Calculated properties

| Crystal | Symmetry | System | Method | Remark | Highest zone-center phonon frequency [cm-1] |
|---|---|---|---|---|---|
| Ag2Au | I4/mmm | biaxial ε∥ = +1%, (001) plane | MACE-MPA-0 (machine-learned potential) | without LO-TO splitting | 134 |
| Sr2Ru4Si3Ge | Amm2 | under 10 GPa | MACE-MPA-0 (machine-learned potential) | without LO-TO splitting | 366 |